Formula	Symmetry	Case	Functional	Remark	net magnetic moment μ [μB per atom]	expt.
bcc Fe	#229	-	PBEsol+SOC	-	2.09	saturation moment per atom 2.219 μB (bcc, extrapolated to 0 K)
(11-20) CoPt3Cu3 surface	#160	5.3 Å slab	r²SCAN	-	0.29	-
Cu2MoCl6	R3	sheet, 1 layer	HSE06+D3(BJ)	-	0.22	-
(001) rock-salt AmP surface	-	14.0 Å slab	PBEsol+SOC	-	2.82	-
(101) Fe2Ir3Zn surface	#123	10.4 Å slab	LDA	-	0.74	-
(110) HoOH surface	#216	5.5 Å slab	HSE	-	1.33	-
Y2FeCo3	P63/mmc	-	r²SCAN	-	0.91	-
RbMnVCl6	P312	-	r²SCAN+rVV10	-	0.78	-
(0001) Pd3Ni surface	#194	6.6 Å slab	LDA	-	0.47	-
TiNbI6	C2/m	-	r²SCAN+D3(BJ)	-	0.08	-
Np4O4IBr3	#107	-	rev-vdW-DF2	-	1.33	-
MnZn12	Im-3	-	MVS	-	0.26	-
(110) RbUAuTe3 surface	#63	8.3 Å slab	GGA-PBEsol	-	0.33	-
TaMn3Cr2	#65	-	GGA-PBEsol	doubtful	0.11	-
CrPd3Cu3	-	(0001) film, about 11 Å thick (on the ordered crystal's own axes)	HSE	not the ground state; doubtful: the cells may be in different spin or electronic states, so their differences needn't come from the stated change	0.60	-
Co2Au10In3Sn	Cm	-	HISS	-	0.24	-
(010) double perovskite In2MnNiO6 surface	-	5.3 Å slab	PBEsol+U	-	0.50	-
(110) FeIrCo4 surface	#47	8.2 Å slab	HSEsol	not the ground state	1.97	-
USi	#62	-	LDA	-	0.46	-
(11-20) IrCo surface	#187	4.0 Å slab	GGA-PBEsol	-	0.97	-
Fe2C	#57	-	r²SCAN	-	1.27	Fe2C (χ, C2/c): saturation moment per atom 1.17 μB
(11-20) CuO2Br surface	#166	7.9 Å slab	r²SCAN	-	0.25	-
(110) FeRh2In surface	#225	6.5 Å slab	HSE12s	-	1.19	-
Fe2Pt2Ni3	#139	-	GGA-PBEsol	-	1.13	-